First-principles data

trigonal H6K2NaRh in P-3m1, neutral vacancy on the K sublattice, 30-atom supercell
functional: r2SCAN
total magnetic moment per cell: 1 μ_B
max. atomic spin moment ms: 0.124 μ_B

triclinic CuNb2O6 (copper niobate) in P-1, Ag replacing Cu, sublattice concentration 1/4
functional: PBEsol
remark: not the ground state
total magnetic moment per cell: 2 μ_B
max. atomic spin moment ms: 0.566 μ_B

trigonal Ba5Cr5O14 in P-3m1, W replacing Cr (site 3 of 3), sublattice concentration 1/5
functional: LDA+U
remark: not the ground state
total magnetic moment per cell: 10 μ_B
max. atomic spin moment ms: 2.879 μ_B

trigonal F6GaHgRb in P312, neutral interstitial F, 27-atom supercell
functional: PBEsol
total magnetic moment per cell: 1 μ_B
max. atomic spin moment ms: 0.214 μ_B

chalcopyrite zinc tin arsenide, Te replacing Zn, sublattice concentration 1/8
functional: WC
remark: doubtful
total magnetic moment per cell: 0.211 μ_B
max. atomic spin moment ms: 0.077 μ_B

rhombohedral Al2AsB4N5 in R3, Zn replacing Al (site 2 of 2), sublattice concentration 1/8
functional: r2SCAN+D3(BJ)
total magnetic moment per cell: 1 μ_B
max. atomic spin moment ms: 0.137 μ_B

β-Y2Si2O7 in C2/m, Ca substituting for Y, 1 in 6
functional: BLYP
total magnetic moment per cell: 0.983 μ_B
max. atomic spin moment ms: 0.255 μ_B

LiZrNiIn in F-43m, neutral Ni-on-In antisite, 32-atom cell
functional: PBEsol
remark: doubtful: the moment doesn't fit the electron count, so bands are partly filled on this k-mesh
total magnetic moment per cell: 1.742 μ_B
max. atomic spin moment ms: 0.625 μ_B

triclinic BaF6SnV in P1, neutral vacancy on the F sublattice (site 5 of 6), 27-atom supercell
functional: vdW-DF2
total magnetic moment per cell: 8 μ_B
max. atomic spin moment ms: 2.333 μ_B

monoclinic AlGa3In4P8 in Cm, neutral vacancy on the Ga sublattice (site 1 of 2), 32-atom supercell
functional: PBEsol
remark: doubtful: the moment doesn't fit the electron count, so bands are partly filled on this k-mesh
total magnetic moment per cell: 0.865 μ_B
max. atomic spin moment ms: 0.224 μ_B

AgAlS2 in P3m1, Co substituting for Ag, 1 in 9
functional: r2SCAN+rVV10
total magnetic moment per cell: 2 μ_B
max. atomic spin moment ms: 1.844 μ_B

chalcopyrite cadmium silicon arsenide, Fe replacing Si, 25% Fe-doped
functional: r2SCAN
total magnetic moment per cell: 4 μ_B
max. atomic spin moment ms: 3.340 μ_B